r2SCAN+rVV10 run on CaZn2P2(10-11) covered by SrTl(110) (remark: this method failed a lab check: work of separation) finished: work of separation = 0.821 J/m²
r2SCAN+rVV10 run on Ag(111) bonded to Y2Si2O7(111) (remark: this method failed a lab check: a work of adhesion's change between two substrates) finished: work of separation = 0.670 J/m², work of adhesion (at most twice the metal's surface energy) = 0.667 J/m², contact angle = 118 degrees
r²SCAN run on Cd4OS3 (space group Pmn21, No. 31), (0 1 0) facet finished: surface energy = 0.48 J/m²
HSE06 with r2SCAN's spin-orbit shift run on 1L-PdSe2/1L-HfS2 finished: theoretical lower sheet's gap = 2.01 eV, theoretical upper sheet's gap = 2.25 eV
r2SCAN+rVV10 with HSE06 band edges run on Ag(001) on La2SiO5(−101) (X1 oxyorthosilicate structure) finished: electron barrier = 2.61 eV
r2SCAN+rVV10 run on Fdd2 Ag2O3(010) on F-43m CdSe(110) finished: work of separation = 2.28 J/m², shortest distance across = 1.65 Å, interface dipole = 0.449 eV
r2SCAN+rVV10 run on AlP(110) covered by Si(110) finished: work of separation = 2.73 J/m², shortest distance across = 2.29 Å, interface dipole = 0.402 eV
r2SCAN+rVV10 run on AlInN2(100) [wurtzite (11-20)] covered by TmMg(110) finished: shortest distance across = 2.11 Å, interface dipole = 0.391 eV
r2SCAN+rVV10 run on CaMg2N2(0001) covered by Ta2C(0001) finished: shortest distance across = 2.98 Å, interface dipole = 1.93 eV
r2SCAN+rVV10 run on RbLaSe2(10-11) covered by NdSF(001) finished: work of separation = 0.289 J/m², shortest distance across = 3.08 Å, interface dipole = 1.38 eV
r2SCAN+rVV10 run on 1L-Ca(OH)2/1L-PtSSe finished: binding energy = 12.6 meV/Å², spacing = 2.41 Å, interface dipole = -0.222 eV
r2SCAN+rVV10 run on Pm-3m LaSn3(110) on Pnma Cr3C2(100) finished: work of separation = 2.44 J/m², shortest distance across = 2.58 Å, contact potential = 0.134 eV
r2SCAN+rVV10 run on SeO2(100) covered by Au(110) finished: shortest distance across = 2.36 Å, interface dipole = -1.17 eV
r2SCAN+rVV10 run on Na2O(110) covered by BeTe(110), lattice match 2 finished: work of separation = 1.47 J/m², shortest distance across = 1.45 Å, interface dipole = 3.06 eV
r2SCAN+rVV10 run on NaLuS2(10-14) covered by MoN(10-10) finished: shortest distance across = 2.28 Å, interface dipole = 1.54 eV
r2SCAN+rVV10 run on SrIn2P2(0001) covered by Xe(110) finished: work of separation = 0.176 J/m², shortest distance across = 3.43 Å, interface dipole = -0.599 eV
r2SCAN+rVV10 with HSE06 band edges run on IrO2(100) on top of AlInP2(112) [zincblende (110)] (remark: this method failed a lab check: a barrier's change between two metals on one substrate) finished: electron barrier = 1.70 eV, hole barrier = 0.484 eV
r2SCAN+rVV10 run on P42/nmc ZrO2(001) on Fm-3m LuN(100) finished: work of separation = 1.55 J/m², shortest distance across = 2.15 Å, interface dipole = 1.01 eV
r2SCAN+rVV10 run on AgI(111)A covered by Re(10-10), lattice match 3 (remark: this method failed a lab check: work of separation) finished: work of separation = 1.54 J/m²
r2SCAN+rVV10 with HSE06 band edges run on Ba3SiO5(001) with a LiC(011) overlayer finished: valence offset (film less substrate) = -2.48 eV, conduction offset (film less substrate) = -2.78 eV
r2SCAN+rVV10 with HSE06 band edges run on Bi2SiO5(110) with a P(010) overlayer finished: valence offset (film less substrate) = 1.85 eV, conduction offset (film less substrate) = -1.49 eV
HSE06 + SOC run on In0.5625Al0.4375As/In0.8125Ga0.1875As0.4375Sb0.5625 on InAs(110) finished: electron barrier from the first layer into the second = 0.0682 eV, hole barrier from the first layer into the second = -0.690 eV, theoretical first layer's gap = 0.762 eV
r2SCAN+rVV10 run on Fm-3m Pt(111) on P3221 SiO2(01-11) finished: shortest distance across = 2.16 Å, interface dipole = 0.105 eV
r2SCAN+rVV10 with HSE06 band edges run on Mo(110) on top of BaSiO3(001) (remark: this method failed a lab check: a barrier's change between two metals on one substrate) finished: electron barrier = 2.01 eV, hole barrier = 4.45 eV
r2SCAN+rVV10 with HSE06 band edges run on Cu(100) on top of LuNbO4(010) (remark: this method failed a lab check: a barrier's change between two metals on one substrate) finished: electron barrier = 0.581 eV, hole barrier = 4.62 eV
r2SCAN+rVV10 run on MgPdF6(01-12) covered by c-BN(110) finished: work of separation = 0.841 J/m², shortest distance across = 1.43 Å, interface dipole = -0.464 eV
r2SCAN+rVV10 run on XeF2(110) covered by GeSe(100) finished: work of separation = 0.274 J/m², shortest distance across = 3.33 Å, interface dipole = -0.000540 eV
r2SCAN+rVV10 with HSE06 band edges run on InSe(0001) (P63/mmc) with a Ge4As2Te7(0001) overlayer finished: valence offset (film less substrate) = 1.24 eV
r2SCAN+rVV10 run on trigonal La2O3(0001) covered by VRh3(110) (remark: this method failed a lab check: work of separation) finished: work of separation = 1.78 J/m²
HSE06 with r2SCAN's spin-orbit shift run on 1L-CaI2/1L-CdI2 finished: theoretical lower sheet's gap = 3.12 eV, theoretical upper sheet's gap = 4.65 eV
r2SCAN+rVV10 with HSE06 band edges run on AlTaO4(010) with a NiF2(100) overlayer finished: valence offset (film less substrate) = -0.923 eV, conduction offset (film less substrate) = 0.0827 eV
r2SCAN+rVV10 run on bilayer YTe2Se (remark: this method failed a lab check: work of separation) finished: work of separation = 0.390 J/m²